Computed values

At the r2SCAN level, Y₄PoTe₃ in Pm-3m shows an average volume per atom of 29.9 Å³ per atom. According to HSE06, the (11-20) surface of Rb2KAs in P63/mmc (14.6 Å film) has a mean NN distance of 3.435 angstrom, a geometric slab thickness excluding atomic radii of 12.22 angstrom and a shortest nearest-neighbor distance of 3.204 angstrom. According to SCAN, a neutral Au vacancy in Au3Ag in P63/mmc (24-atom cell, Ag-rich) (remark: doubtful: it includes the strain energy of another functional's geometry) has a ΔE_f of 0.82 eV. At the r²SCAN+SOC level, an Y₂IrSi₂(100) slab in P4/mbm (6.4 Å film) shows a workfunction of 3.39 eV.